Calculated properties

r²SCAN on r²SCAN+rVV10 geometries gives an O atom (in OS; bonded to S, and to Al and Ru of the surface) of reacted SOCl2 (split into OS (on Al and Ru) and 2 × Cl (on Al and Ru)) on clean RuAl(110) (at a coverage of 1.00/nm²) (remark: other products may be lower) a Bader charge on O in the ground state of -1.18 e, a Bader charge on O in the core-hole state, including the charge of the hole of -0.80 e and a Bader electrons gained by the adsorbate upon core-hole creation (overestimates the charge transfer) of 0.80.
r²SCAN-D4//ωB97X-D3(BJ) predicts that the gas-phase bond fission of ZnH2 yielding ZnH + H (remark: not checked against measurements) has a bond dissociation energy (BDE) at 0 K of 3.27 eV.
harmonic transition-state theory on RPBE//rev-vdW-DF2 predicts that the reaction Ti(HCl)(NH)* → Ti(NH)* + HCl* on N/Ti-terminated TiN(100) (remark: freeing the products takes more than this barrier; only an estimate, as no saddle converged; a reactant or product has no intact minimum; further bonds break past the saddle) has a log10 of the rate constant of the forward reaction in s⁻¹ at 200 °C of 9.5, a log10 of the rate constant of the forward reaction in s⁻¹ at 300 °C of 10.1 and a log10 of the rate constant of the forward reaction in s⁻¹ at 400 °C of 10.6.
rev-vdW-DF2//r²SCAN+rVV10 predicts that the reaction Si-H* + SiH3(NiPr2) → Si-SiH3* + HNiPr2 (ligand exchange on a hydrogen-ended surface) on Si(111), with one H on each top Si atom (1.15 nm² cell) (remark: not checked against measurements) has an initial-state adsorption energy ΔE_ads (negative if energetically favourable) of -0.44 eV, a reaction energy after byproduct desorption, relative to the separated reactants of -0.08 eV, a ΔE (separated reactants → adsorbed products, before desorption) of -0.38 eV and a volatile by-product desorption energy of 0.30 eV.
DLPNO-CCSD(T)/CBS//B3LYP-D4 plus ωB97M-V/SMD solvation predicts that Ge-Si bond oxidation in an aqueous medium with HO2⁻ as the oxidant (SiGe represented by a GeH2(OH)-SiH3 cluster) (3 extra explicit H2O, [etchant] = 1 M, multistep oxidation pathway) (remark: this method missed its lab check) has a relative Gibbs energy of the pre-reactive complex (25 °C, separated reactants as zero) of 12.8 kJ mol⁻¹, a relative Gibbs energy of TS1 (Si-O bond forming and H transfer, 25 °C, separated reactants taken as zero) of 36.3 kJ mol⁻¹, a Gibbs free energy of the intermediate (bond intact) relative to the separated reactants at 25 °C of 12.1 kJ mol⁻¹, a Gibbs energy of the second transition state relative to the separated reactants (Ge-O forms, Ge-Si breaks and O-O breaks, 25 °C) of 25.8 kJ/mol and a relative Gibbs energy of the post-reaction complex (25 °C, separated reactants as zero) of -459.7 kJ mol⁻¹.
r²SCAN+rVV10 gives a free-standing (-111) film of 4 cation layers cut from monoclinic (P21/c) Hf0.5Zr0.5O2 (Hf and Zr in alternate planes, bare) (remark: not checked against measurements) a surface energy (mean of both faces) of 1.4 J/m2, an E_rel (reference: bulk monoclinic P21/c) of 489.3 meV per cation and an absolute difference in E_vac between the top and bottom surfaces of 0.00 eV.
r²SCAN+rVV10 predicts that the reaction PCl3 → PCl2* + Cl* on amorphous HfO2 with 6.7 OH per nm² (1.19 nm² cell) (remark: not checked against measurements; one patch of a glass that a learned potential made; other bonds change too) has a ΔEr for forming the adsorbed products from the non-interacting reactants of -2.09 eV.
PBE0-D3(BJ) gives gaseous Pd(triaz)2 (triaz: 1,3-diisopropyltriazenido) a minimum Pd-N distance from the central atom to a ligand of 2.012 Å, a maximum centre–ligand Pd–N bond distance of 2.042 Å, an IAO atomic charge at the Pd center of 0.61 e and a net Bader charge on the Pd center of 0.76 e.
r²SCAN+rVV10 gives the reaction Ge2H6 → Ge2H5* + H* (with the H going to the surface's N, opening one of the surface's Si-N bonds) on a-Si3N4 with an areal density of 4.3 per nm² for NH2 and 4.3 per nm² for NH (slab cell with a surface area of 1.16 nm²) (remark: this method missed its lab check on barriers; its edge-sharing tetrahedra may be unusually reactive; one patch of a glass that a learned potential made; the slab has a lower form) an activation energy Ea referenced to the adsorbed state of 0.85 eV and a transition-state energy relative to the separated reactants of 0.35 eV.
r²SCAN-D4//ωB97X-D3(BJ) gives the gas-phase dissociative ionization e⁻ + RhH(chd) → Rh(chd)⁺ + H + 2 e⁻ (chd: 1,3-cyclohexadiene) (remark: not checked against measurements) a thermochemical threshold Eth(0 K) of 8.83 eV.
PBE0-D3(BJ)//ωB97X-D3(BJ) predicts that cleavage of the ZrCl4–C2H4 bond in gas-phase ZrCl4(C2H4) (remark: not checked against measurements) has a bond dissociation energy (BDE) at 0 K of 0.22 eV.
DFT-PBEsol gives the band of the C-H stretch of CH2 bonded to C and N (mixed with the antisymmetric C-H stretch of CH3 bonded to C; the higher in wavenumber of 2 such; one mode per cell) at the reacting site after the step N-H* + Hf(NEtMe)4 → N-Hf(NEtMe)3* + HNEtMe on NH2-terminated α-cristobalite SiO2(101) (4.9 NH2/nm²) (A_cell = 1.6 nm²) (remark: such values missed their lab check in r2SCAN+rVV10; one of several forms of this termination; the product may have lower forms) a harmonic vibrational frequency of 3008 cm^-1.
RPBE on r²SCAN+rVV10 geometries predicts that one scandium atom on free-standing graphene with a double vacancy whose 4 edge atoms are replaced by nitrogen (remark: the same calculation in r2SCAN+rVV10 missed its lab check) has a maximum binding energy over all sites, relative to the free atom (positive = bound) of 7.41 eV, a transition-state energy for penetration relative to the free atom of -6.30 eV, a lowest-energy-site energy with respect to an adatom on the pristine monolayer of -6.55 eV and a transition-state energy of through-layer migration, adatom on the pristine layer as reference of -5.44 eV.
B2GP-PLYP-D3(BJ)//ωB97X-D3(BJ) gives cleavage of the TeO–OH bond in gas-phase TeO(OH) (remark: not checked against measurements) a bond dissociation energy (BDE) at 0 K of 2.65 eV.
harmonic transition-state theory on optB88-vdW//rev-vdW-DF2 gives the reaction Ir(acac)3* + H* → Ir(acac)2* + Hacac* on Ir(211) (Hacac: acetylacetone (enol), acac: acetylacetonate) (remark: the same calculation in rev-vdW-DF2 missed its lab check on barriers; the path may rise further; only an estimate, as no saddle converged) a log10 of the forward reaction rate per site in s⁻¹ at unit coverages and 200 °C of -7.8, a log10 of the forward reaction rate per site in s⁻¹ at unit coverages and 300 °C of -3.9, a log10 of the forward reaction rate per site in s⁻¹ at unit coverages and 400 °C of -1.2 and a log10 of the reverse reaction rate per site in s⁻¹ at unit coverages and 300 °C of -25.2.
ωB97M-V//ωB97X-D3(BJ) gives the gas-phase dissociation SbMe2 → SbMe + CH3 (remark: not checked against measurements) a bond dissociation energy (BDE) at 0 K of 2.29 eV.